Calculated properties

According to optB88-vdW//rev-vdW-DF2, CH3O adsorbed on Al/Cu-terminated θ-CuAl2(101) (remark: the same calculation in rev-vdW-DF2 missed its lab check) has a formation energy (gas-phase references: CH₄, H₂O, H₂) of -0.34 eV.

At the PBEsol on HSE06 geometries level, a Si dangling bond (backed by two Ge and one Si) with added OH (charge 0; 0.3 Å into the amorphous SiO2 from the Si0.75Ge0.25/SiO2 interface at the channel's lower face; nearest its centre are O at 0.5 Å, H at 1.0 Å and Si at 1.3 Å) in a stack of HfO₂/SiO₂ on (001) Si₀.₇₅Ge₀.₂₅ coherently strained to silicon (remark: atoms' shifts narrowly missed their lab check; one small model of the interface; the alloy is an ordered stand-in) shows a Si 2p ΔBE due to the defect (initial state, single atom, r = 1.3 Å from the defect centre) of 0.63 eV, a Ge 2p ΔBE due to the defect (initial state, single atom, r = 2.9 Å from the defect centre) of -0.01 eV, an O 1s ΔBE due to the defect (initial state, single atom, r = 2.9 Å from the defect centre) of -0.10 eV, a Si 2p ΔBE due to the defect (initial state, single atom, r = 3.0 Å from the defect centre) of 0.06 eV, a Ge 2p ΔBE due to the defect (initial state, single atom, r = 3.0 Å from the defect centre) of -0.03 eV and an O 1s ΔBE due to the defect (initial state, single atom, r = 3.0 Å from the defect centre) of -0.20 eV.

At the r2SCAN+rVV10 level, the reaction Ga(CH3)3(g) → Ga(CH3)2* + CH3* (dissociative adsorption; Ga(CH3)2 goes to the Sb atom and CH3 to the Ga atom) at two bonded surface atoms (bare Ga and bare Sb) on clean GaAs(110) (1.35 nm² cell) shows a zero-point vibrational contribution to the activation energy out of the adsorbed precursor state of 0.01 eV, a difference in zero-point energy between the transition state and the separated reactants of 0.06 eV, a change in the pre-reaction adsorption energy on including ZPE of 0.05 eV and a ΔZPE of reaction (separated reactants → product) of 0.06 eV.

At the transition-state theory on PBEsol level, a single hafnium adatom at an A-type step, with its square microfacet, on Pd(111) (remark: the same calculation in r2SCAN+rVV10 missed its lab check on barriers; the adatom is metastable, as it's lower once it enters or rearranges the surface) shows a per-path rate constant for interlayer hopping down the step at 25 °C of 2e-11 s⁻¹, a per-path rate constant for interlayer hopping down the step at 100 °C of 8.3e-07 s⁻¹, a per-path rate constant for interlayer hopping down the step at 250 °C of 0.15 s⁻¹ and a per-path rate constant for interlayer hopping down the step at 400 °C of 130 s⁻¹.

According to transition-state theory on rev-vdW-DF2//r2SCAN+rVV10, the etch step (*O)SiCl3 + HCl(g) + H2O(g) → *OH + H2O(g) + SiCl4(g) (HCl breaking the last Si-O back bond, with H2O as the proton's relay; once the site has reacted with 2 HCl) on α-cristobalite SiO₂(101) with a surface Cl concentration of 4.9 × 10¹⁴ atoms/cm² (1.63 nm² surface cell) (remark: r2SCAN+rVV10 missed its lab check on barriers) has a log10 of the rate constant in s⁻¹ for reaction from the adsorbed state at 25 °C of -15.0, a log10 of the rate constant in s⁻¹ for reaction from the adsorbed state at 250 °C of -4.1 and a log10 of the rate constant in s⁻¹ for reaction from the adsorbed state at 600 °C of 1.7.

At the r²SCAN level, an O atom (bonded to 1 In and 2 Ga; 3.41 Å from the defect) at interstitial H (charge -1; as a hydroxyl; nearest metals Ga at 2.4 Å, Ga at 2.6 Å, In at 2.6 Å, Ga at 2.7 Å and In at 3.0 Å) in amorphous In-Ga oxide (In:Ga = 1:2) (remark: not checked against measurements; a learned potential made the glass; metals trap two of the electrons, and in HSE06 such forms are almost never as stable as charge +1; without the cell's charged background, about 0.2 eV higher per unit of positive charge; with the core hole its sign may differ) shows an initial-state O 1s core-level binding energy shift relative to the O average in the defect-free film of -0.36 eV and a change in the atom's initial-state O 1s binding energy on introducing the defect of 0.26 eV.

At the RPBE-D3(0) on r2SCAN+rVV10 geometries level, one Br atom on suspended monolayer hexagonal BN with a hexavacancy of one ring (at its landing site) shows a total magnetic moment of 1 μ_B.

At the DD-r2SCAN level, the vacancy–Ga complex (V_O–Ga_Hf) in HfZrO₄ (space group Pc) (on the O sublattice with 2 Hf and 1 Zr neighbours, average bond length 2.11 Å, total magnetization 1 μB for q = 0 and 0 μB for q = -1) (remark: one charge is never the lowest (negative U); the host also self-traps holes; such values missed their lab check) shows an E_em^vert (h⁺ capture, initial q = -1) of 2.01 eV and a vertical hole photoionization energy of the defect in charge state 0 of 5.41 eV.

According to r2SCAN on HSE06 geometries, Ru on Ti's site in rutile TiO2 (space group P42/mnm) (charge +1, spin 3/2, about D2h symmetry, nucleus: Ru with 6 O at 1.92 to 1.96 Å, part of the defect and with the most spin) (remark: transition-metal guests' couplings missed their lab check; the orbital term is left out, and may be large) has an A_iso(¹⁰¹Ru) of 64.5 MHz and a b(¹⁰¹Ru) [A∥ = a + 2b] of 1.00 MHz.

According to r2SCAN-D4//ωB97X-D3(BJ), the gas-phase protolysis TaH3Cp2 + CH3C(O)OH → TaH3(CH3C(O)O)Cp + CpH (remark: the same calculation in ωB97M-V missed its lab check on transition metals' reaction enthalpies) has an enthalpy change of the reaction at 298 K of 62.1 kJ mol⁻¹.

According to r2SCAN on HSE06 geometries, the Mg–C complex (Mg_Si–C_Si) in 4H-SiC (4H polytype, charge 0, spin 1, on the hexagonal site of Si and the quasi-cubic site of Si, about C1 symmetry, nucleus: Si with 4 C at 1.85 to 1.88 Å, 1.85 Å from the atom with the most spin) (remark: the ground state is unsure) has a N↑ − N↓ in the atom's Voronoi cell of 0.010 electrons.

According to ωB97M-V/SMD//B3LYP-D4 with 12 explicit outer waters and a learned potential's vibrations, the aqueous conversion of [Fe(C6H5O2)(H2O)4]⁺ (octahedral, quintet, ligand bound by 1 phenolic O and 1 phenolic OH, protonated at coordinated phenolic O) to [Fe(C6H5O2)(H2O)5]⁺ (octahedral, quintet, ligand bound by 1 phenolic O, protonated at phenolic O) (balanced by liquid water; ligand, in any protonation state: catecholate) (remark: not checked against measurements; unsure by about 10 kJ/mol) has a standard Gibbs energy change (ΔG°, 25 °C) of 9.0 kJ mol⁻¹.

At the r2SCAN+rVV10 level, the reaction Hf(tfac)3* + F* → Hf vacancy + HfF(tfac)3(g) (tfac = trifluoroacetylacetonate) at a top Hf atom (originally bonded to 6 F) on HfF₄(100) (1.52 nm² surface cell) (remark: not checked against measurements; a state may be metastable; crowded by its periodic images) shows a desorption energy of the etching product of 4.34 eV.

At the HISS level, a Pt atom occupying a Mg lattice site in MgO (total magnetic moment 2 μB for q = 0 and 1 μB for q = -1) (remark: such values missed their lab check) shows an emission FWHM at 0 K for hole capture in charge state -1 of 0.71 eV.

According to r²SCAN, the S-F pair (S on the Ru site, F displaced off-centre within a vacant Ru site) in Ru (space group P6₃/mmc) (cell with 96 lattice sites, actual separation 4.09 Å, nominal site separation 4.27 Å, no bridging host atom, F 3-fold coordinated to Ru) has a shortest sulfur-ruthenium distance of 2.30 Å and an off-centre shift of sulfur relative to its lattice site of 0.52 Å.

According to PBEsol on HSE06 geometries, a Ru interstitial in alpha-Al₂O₃ (charge 0, spin 1, about S6 symmetry, nucleus: Al with 6 O at 1.85 to 2.01 Å, 2.81 Å from the atom with the most spin, mean of 6 alike) (remark: the ground state is unsure; the isotropic part lacks core polarization) has an a_iso(²⁷Al) of -1.27 MHz and a b(²⁷Al) = (A_∥ − A_iso)/2 of 0.71 MHz.

At the RPBE on rescaled r2SCAN geometries level, a free-standing 1.12 nm thick (110) film of W (space group Im-3m) (5 atomic layers, with 7 N atoms/nm² adsorbed in an ordered layer on the top face) shows a density of states at the Fermi energy per conductor atom of 0.632 states/(eV atom).

According to TASK on r2SCAN geometries, rutile GeO₂ (P42/mnm) doped with Hf on 6.25% of the Ge sites (2.2×10²¹ cm⁻³) (neutral dopants on a regular lattice, r2SCAN cell of the dopant-free crystal, SOC off) (remark: not checked against measurements) has an rms electron–impurity matrix element times supercell volume at momentum transfer 0.90 Å⁻¹, 1.89 eV from the band edge of 19 eV Å³.

According to r2SCAN molecular dynamics, one impact of a neutral 25 eV Ar atom on pristine aluminum (100) surface (perpendicular incidence, nominal impact point 0.1 Å from the topmost Al, incidence axis 0.10 Å from Al in the top layer and 1.90 Å from Al 2.1 Å below that layer, T_s = 0 K, depth zero at the host's topmost atom and increasing into the bulk) (remark: one trajectory, not a mean) has a slab KE at t = 63.2 fs of 17.14 eV, a slab KE at t = 105.3 fs of 6.37 eV, a slab KE at t = 147.7 fs of 4.75 eV, a slab KE at t = 190.6 fs of 5.02 eV, a slab KE at t = 245.1 fs of 3.34 eV and a slab KE at t = 268.5 fs of 3.70 eV.

According to harmonic transition-state theory on rev-vdW-DF2, the step in which adsorbed CH₂CH and adsorbed O react to give adsorbed CH₂C and adsorbed OH on Rh(100) (remark: this method missed its lab check on barriers) has a base-10 logarithm of the per-site forward rate constant in s⁻¹ at 200 °C and unit coverages of 3.4, a base-10 logarithm of the per-site forward rate constant in s⁻¹ at 300 °C and unit coverages of 5.0, a base-10 logarithm of the per-site forward rate constant in s⁻¹ at 400 °C and unit coverages of 6.2 and a log10(k_rev/s⁻¹) at 300 °C, per site at unit coverages of 2.0.

According to HSE06 on r2SCAN geometries, a single Ni interstitial in densified amorphous SiO₂ (in charge state +3, E_F = (E_VBM + E_CBM)/2, averaged over the most favourable site per cell) (remark: not checked against measurements; the glass is a bond-switching model; charge or spin leaves the guest in some cells; an electronic state is unsure) has an incorporation energy relative to an isolated Ni atom of 3.57 eV.

According to PBEsol (partly with r2SCAN force constants) + T-matrix and Boltzmann transport, a C atom occupying a Se lattice site in ZnSe (q = -2, defect density 1×10²⁰ cm⁻³, without phonon-carrier scattering) (remark: the same calculation in r2SCAN missed its lab check on dopants that give free carriers; the defect's scattering is probably a little low) has a lattice thermal conductivity reduction at 300 K of 21 % and an extra thermal resistivity at T = 300 K of 14 m K/kW.

At the PBEsol on HSE06 geometries level, the Sb–S complex (Sb_Si–S_Si) in Si (charge 0, spin 1/2, about C3v symmetry, nucleus: Sb with 3 Si at 2.54 Å, part of the defect, 3.87 Å from the atom with the most spin) (remark: the cell is far too small for this state; rough, as it's sensitive to the k-mesh; the isotropic part lacks core polarization; in a test radical the isotropic part was over 25% off the all-electron value) shows a ¹²¹Sb Fermi contact hyperfine constant of 291 MHz and an anisotropic HFCC A_dip(¹²¹Sb) (with A∥ = A_iso + 2A_dip) of 1.35 MHz.

At the r²SCAN level, an added Si atom (bonded to 3 O at 1.64 to 1.73 Å and 1 W at 2.68 Å; 2.0 Å into the monoclinic HfO2(010) from the electrode's outer plane) at Si on Hf's site (2.0 Å into the monoclinic HfO2(010) from the electrode's outer plane) in a stack of monoclinic HfO2(010) between W(110) electrodes with 5.6 more O per nm² (remark: one small model of the interface; includes a wider rearrangement of the stack) shows a q_Bader(Si) in the ground state of 2.31 e and an electron gain on the core-hole atom in bands within about 1 eV of the Fermi level of 0.04.

At the HISS level, the vacancy–S complex (V_As–S_As) in GaAs (total magnetic moment 1 μB for q = +1 and 0 μB for q = 0) (remark: one charge is never the lowest (negative U); one vibration describes it poorly; from an extrapolated curve; such values missed their lab check) shows a mean number of phonons emitted (Huang–Rhys factor) on relaxing in charge state +1 from the charge 0 geometry of 68.

According to detailed balance with unit sticking on r2SCAN+rVV10//rev-vdW-DF2, Al(CH₃)Cl₂ adsorbed on Al/Cu-terminated η2-CuAl(001) (axes b < c < a) (remark: the same calculation in rev-vdW-DF2 missed its lab check on binding energies) has a log10 of the desorption rate constant in s⁻¹ at 200 °C of -5.7, a log10 of the desorption rate constant in s⁻¹ at 300 °C of -1.7 and a log10 of the desorption rate constant in s⁻¹ at 400 °C of 1.0.

According to r²SCAN, a Ga atom occupying a Ti lattice site in TiSi (space group Pnma) has a Ga Bader charge of 0.31 e, a local magnetic moment on Ga of 0 μ_B, a relaxation volume of 2.8 Å³, a shortest gallium-silicon distance of 2.41 Å and a shortest gallium-titanium distance of 2.92 Å.

At the r2SCAN with a full core hole level, an O atom (neighbours Ga at 1.87 Å (which has 4 O), Ga at 1.88 Å (4 O), Zn at 1.91 Å (4 O)) in reduced-density amorphous InGaZnO₄ (ρ = 4.75 g cm⁻³) (quenched, defect-free, sample ID 5, 1 eV broadening applied, energy calibrant: measured ZnO peak) (remark: not checked against measurements; a learned potential made the glass) shows an absolute height of the 1st of 3 peaks in the oxygen K-edge absorption spectrum of 1.41 Mb, an O K-edge absorption cross section at the 2nd of 3 peaks of 0.93 Mb and a σ_peak (O K-edge XAS, peak 3 of 3) of 0.43 Mb.

According to B2GP-PLYP-D3(BJ)//ωB97X-D3(BJ), the gas-phase dissociative ionization e⁻ + Zr(OMe)4(SMe2) → Zr(OMe)4 + Me2S⁺ + 2 e⁻ (remark: not checked against measurements) has a thermodynamic threshold energy at 0 K of 8.97 eV.

At the optB88-vdW//rev-vdW-DF2 level, Nb(CH₃)₃Cl₂* → Nb(CH₂)(CH₃)₂Cl₂* + H* on the Si-terminated NbSi₂(10-12) surface with 6.5 CH₃/nm² preadsorbed (surface cell area 1.53 nm²) (remark: the same calculation in rev-vdW-DF2 missed its lab check on clean surfaces' barriers; the barrier may be far too high, as the path may not begin at the reactant's lowest pose; the saddle has no imaginary mode on a rigid slab; the surface itself rearranges; the layer rearranges into a higher form than its reference, and a lower one may exist; may include a further rebuilding of the surface; it binds differently on the clean surface) shows a ΔE_a,app (covered − clean), with gas-phase reference states of 1.53 eV.

According to HSE06, Al on Hf's site next to Zr on Hf's site in monoclinic HfO2 (space group P21/c) (charge 0, spin 1/2, about C1 symmetry, nucleus: Zr with 7 O at 2.05 to 2.42 Å, part of the defect, 4.75 Å from the atom with the most spin) (remark: a lower, rearranged state exists; the isotropic part is numerically unsure by about 3 MHz; the isotropic part lacks core polarization) has a smallest-magnitude principal value of the ⁹¹Zr hyperfine tensor of 0.12 MHz, an intermediate-magnitude principal value of the ⁹¹Zr hyperfine tensor of -0.12 MHz and a ⁹¹Zr principal hyperfine coupling constant of largest magnitude of 0.16 MHz.

At the r²SCAN level, Mg/W co-substituted Pca2₁ ZrO₂ (Mg on 6.25% of cation sites, W on 6.25% of cation sites) (zero pressure, one Zr₂₈Mg₂W₂O₆₄ SQS) (remark: not checked against measurements) shows a mean high-frequency relative permittivity of 5.05.